{"compound": "BaGa2SiS6", "space_group": "P1", "system": "temperature: 90", "method": "Boltzmann equation in the hybrid HSE06", "HSE06-BTE ⟨κl⟩ at 90 K [W m⁻¹ K⁻¹]": 2.48, "lowest directional lattice thermal conductivity at 90 K from the Boltzmann transport equation with HSE06 [W m⁻¹ K⁻¹]": 2.23, "κL,max/κL,min at 90 K (HSE06, BTE)": 1.24, "average fractional linewidth Γ/ω at T = 90 K from the HSE06 phonon BTE [%]": 1.00, "relative weight of the Wigner coherence term in κ_lat at 90 K (BTE with the HSE06 hybrid functional) [%]": 1.00}